NbSnS2Se2 in #156
functional: LDA
average DOS within approximately ±0.4 eV of the Fermi level: 0.356 states/eV per atom

TiNbC2 in #166, neutral Ti_Nb center, 28 atoms per supercell
functional: WC
average DOS within approximately ±0.4 eV of the Fermi level: 0.304 states/eV per atom

LaPtIn in #189, Pb_In center, Pb doping level: 16.7%
functional: r²SCAN
average DOS within approximately ±0.4 eV of the Fermi level: 0.605 states/eV per atom

BaPtZnGa in #160
functional: PBEsol
remark: doubtful
average DOS within approximately ±0.4 eV of the Fermi level: 0.498 states/eV per atom

NbMoS2Se2 in P3m1
functional: rev-vdW-DF2
average DOS within approximately ±0.4 eV of the Fermi level: 0.431 states/eV per atom

TaMoS4 in #187, neutral V_Mo center, (0001)-oriented, in-plane biaxial strain of +1%, supercell size 24 atoms
functional: optB88-vdW
remark: doubtful
average DOS within approximately ±0.4 eV of the Fermi level: 0.701 states/eV per atom

HfZrTi2N4 in #139, Mo_Hf center, 1 out of 4
functional: PBE
average DOS within approximately ±0.4 eV of the Fermi level: 0.403 states/eV per atom

CdSnS3 in #155, Sb_Sn center, 1 out of 6
functional: PBEsol
average DOS within approximately ±0.4 eV of the Fermi level: 0.103 states/eV per atom

As3BIn2 in P3m1, Zn on the B site, under +3% of biaxial strain in the (0001) plane (on the ordered crystal's own axes), 1 in 4
functional: revPBE
remark: doubtful: the cells may differ in a second way, such as a distortion that only some of them made, so their differences needn't come from the stated change
average DOS within approximately ±0.4 eV of the Fermi level: 0.185 states/eV per atom

MnPd4Zn in #11, neutral Zn_Pd center (next to 1 Mn, 8 Pd and 4 Zn), 24 atoms per supercell
functional: PBE
remark: not the ground state
average DOS within approximately ±0.4 eV of the Fermi level: 0.405 states/eV per atom
spin polarization near E_F: -3.79 %
cell spin magnetic moment: 18 μ_B
largest atomic spin magnetic moment: 3.896 μ_B

TaMoS3Se in #156, Sc_Ta center, 1 out of 4
functional: r2SCAN+D3(BJ)
average DOS within approximately ±0.4 eV of the Fermi level: 0.211 states/eV per atom

TiTaNbC3 in #107, neutral V_Ti center, 30 atoms per supercell
functional: PBEsol
average DOS within approximately ±0.4 eV of the Fermi level: 0.277 states/eV per atom